crystal, system, method, remark, result
Al2O3 on In-terminated InAs(001), O atom (bonded to 1 Al at 1.71 Å and 1 In at 2.01 Å with an angle of 140°; 0.1 Å into the InAs from the interface) in a stack, r2SCAN ΔSCF on HSE06 geometries, atoms' shifts narrowly missed their lab check; one small model of the interface; includes this model's interface dipole, O 1s CLS vs. mean BE inside a-Al2O3 -2.15 eV
a-InGaZnO4 (cooling rate 3 K/ps), "O atom (neighbours Zn at 1.97 Å (which has 4 O), Zn at 1.98 Å (4 O), In at 2.22 Å (6 O), In at 2.35 Å (5 O); 2.48 Å from the defect) at an O vacancy holding one H (charge +1; as H on metal; the missing O was bonded to 2 In and 1 Zn; nearest metals Zn at 2.1 Å, In at 2.1 Å, In at 2.1 Å, Ga at 3.0 Å and Zn at 3.5 Å)", r2SCAN ΔSCF, "not checked against measurements; a learned potential made the glass; without the cell's charged background, about 0.2 eV higher per unit of positive charge", O 1s core-level shift (CLS) from the mean O binding energy in the pristine film 0.00 eV